Calculated properties

monoclinic Mg6RhAg in No. 12, Mg-site Zn (13-fold site), 1 of 24 replaced
functional: DFT (r2SCAN)
density of states N(E) averaged over approximately EF ± 0.4 eV: 0.327 states/eV per atom

Ti2NbGe in P21/m
functional: BEEF-vdW
density of states N(E) averaged over approximately EF ± 0.4 eV: 0.896 states/eV per atom

trigonal Hf6FeSe2 in No. 157
functional: vdW-DF2
density of states N(E) averaged over approximately EF ± 0.4 eV: 0.701 states/eV per atom

orthorhombic Ir5Rh in No. 38, Rh-site Pd, 1 of 6 replaced
functional: MS-PBEl
remark: doubtful: it includes the strain energy of another functional's geometry
substitution energy E_sub: 0.5 eV

triclinic Pd5S2 in No. 2, neutral Pd vacancy defect (3-fold site), 28-atom simulation cell, S-rich chemical potentials
functional: DFT (r2SCAN)
E_form: 0.1 eV

rhombohedral AgCuZn2 in No. 166, (11-20) face, film thickness 8.2 Å
functional: vdW-DF-C09
remark: doubtful: it includes the strain energy of another functional's geometry
E_surf: 1.7 J/m^2

rhombohedral PtTe in No. 166, Pt-site Mo, 1 of 14 replaced
functional: MACE-MPA-0 (machine-learned potential)
remark: doubtful: it includes the strain energy of another functional's geometry
substitution energy E_sub: 1.2 eV

tetragonal ZrTi2Mn in No. 123
functional: hybrid DFT (HSE06)
calculated electronic band gap: 0.0 eV

tetragonal Mn4FePtNi4 in No. 83, (1 1 0) face, film thickness 4.7 Å
functional: DFT (PBEsol)
magnetic moment: 2.2 μB per atom

orthorhombic Mo3ReSe8 in No. 44, Se-site P (site 4 of 4), 1 of 16 replaced
functional: r2SCAN+D3(BJ)
density of states N(E) averaged over approximately EF ± 0.4 eV: 0.192 states/eV per atom

trigonal SnBi4S7 in No. 164, S-site As (site 2 of 4), 1 of 21 replaced
functional: TASK
total spin moment per cell: 1 Bohr magnetons
largest local spin magnetic moment μ_spin: 0.210 Bohr magnetons

tetragonal SrLaSi4 in No. 119, neutral interstitial Sr, 30 atoms per supercell
functional: hybrid DFT (HSE06)
density of states N(E) averaged over approximately EF ± 0.4 eV: 0.289 states/eV per atom

tetragonal TiMnTe8 in No. 89
functional: DFT (r2SCAN)
remark: doubtful
Voigt–Reuss–Hill shear modulus: 9.06 GPa
VRH Young's modulus: 24.32 GPa
Γ-point frequency of the computational cell's topmost phonon branch: 214.2 cm-1
energy of mixing ΔE_mix (reference states: TiTe4 and MnTe4, both in space group P4/mcc): 8.568 meV/atom
Poisson's ratio (Hill): 0.342

CdHg2Zn2Te5 in R3m
functional: Stillinger-Weber (force field)
volume: 31 A^3/atom

triclinic Zn12SiGe5O24 in No. 1
functional: DFT (PBEsol)
formation energy per atom: -1.7 eV atom⁻¹

triclinic MgCd3AsSe2I in No. 1
functional: hybrid DFT (HSE06)
calculated electronic band gap: 1.7 eV

hexagonal Zr6MnSn2 in No. 189
functional: LAK
density of states N(E) averaged over approximately EF ± 0.4 eV: 0.926 states/eV per atom

orthorhombic Hf2ZrCoCu2Al3 in No. 38
functional: DFT (PBEsol)
density of states N(E) averaged over approximately EF ± 0.2 eV: 0.724 states/eV per atom
Voigt–Reuss–Hill shear modulus: 72.76 GPa
VRH Young's modulus: 186.7 GPa
Poisson's ratio (Hill): 0.283
longitudinal acoustic velocity (polycrystalline average): 5.349 km s⁻¹
transverse elastic wave velocity in the polycrystal: 2.942 km s⁻¹

YZnPS, Se substituting for S in a sheet, 1 in 8
functional: DFT (PBEsol)
IP: 6.2 eV

Y6GaSb2 in P31m, neutral Ga-on-Sb antisite, 27-atom cell
functional: optB86b-vdW
density of states N(E) averaged over approximately EF ± 0.4 eV: 1.359 states/eV per atom

rhombohedral YAgSSe in No. 166, (0001) face, film thickness 10.9 Å
functional: DFT (r2SCAN)
average nearest-neighbor distance: 2.723 Å
geometric slab thickness excluding atomic radii: 9.339 Å
minimum distance between any two atoms: 2.719 Å

cubic Li3TaO4 in No. 217
functional: DFT (LDA)
remark: doubtful: it includes the strain energy of another functional's geometry
formation energy per atom: -2.9 eV atom⁻¹

monoclinic Mg6RhPt in No. 12, neutral Pt antisite on the Mg site (4-fold site), 32 atoms per supercell
functional: WC
density of states N(E) averaged over approximately EF ± 0.4 eV: 0.348 states/eV per atom

cubic Nb6AlSn in No. 200
functional: SevenNet-l3i5 (machine-learned potential)
formation energy per atom: -0.2 eV atom⁻¹